Calculated properties

Crystal & Symmetry & System & Functional & Remark & Result \\
\hline
Rb$_{2}$HfClBr$_{5}$ & #107 & - & rSCAN & doubtful & electron effective mass 1.58 m0 \\
K$_{2}$TiN$_{2}$ & #164 & - & WC & - & DOS near E$_{F}$ (about ±0.2 eV) 0.450 states/eV per atom \\
W$_{3}$Co$_{3}$Al$_{2}$ & #155 & - & r2SCAN & - & calculated density 12.16 g/cm3; ⟨d$_{NN}$⟩ 2.431 Å; cell length a 6.966 Å; lattice parameter c 7.624 Å; average distance from the W site to its 12 nearest neighbors 2.702 Å \\
rhombohedral BiAlO$_{3}$ & #161 & +2% biaxial strain parallel to (10$\bar{1}$0) & r2SCAN & - & electron effective mass 0.36 m0 \\
TiMoNi$_{4}$Ag$_{2}$ & #115 & - & SevenNet-0 (machine-learned potential) & - & incompressibility 165 GPa \\
Rh$_{4}$PdNi & #38 & - & r2SCAN & - & volume per atom 14 Å³/atom \\
Ba4BiO6 & R-3c & -1.2% biaxial strain in the (10-10) plane & HSE06 & - & calculated energy band gap 0.0 eV \\
RuCoGe2Si2 & R-3m & - & MVS & - & DOS near E$_{F}$ (about ±0.2 eV) 0.295 states/eV per atom \\
Hg$_{2}$PbSiP$_{4}$ & #82 & - & PBEsol & - & Hill-averaged shear modulus G$_{H}$ 30.88 GPa; VRH-averaged elastic modulus E 80.50 GPa; elastic constant C$_{11}$ 96.10 GPa; elastic constant C$_{12}$ 54.21 GPa; elastic constant C$_{13}$ 55.51 GPa; elastic constant C$_{33}$ 91.95 GPa \\
Ga3AlPAs3 & P3m1 & +2% biaxial strain in the (10-10) plane & r2SCAN & - & electron effective mass 0.08 m0 \\
MnFe$_{2}$Ni$_{5}$ & #65 & - & LDA & - & net magnetization 1.3 μB/atom \\
ScIn$_{2}$Al$_{2}$N$_{5}$ & #160 & R3m ordering, 10% unlike pairs & r2SCAN & - & calculated energy band gap 0.8 eV \\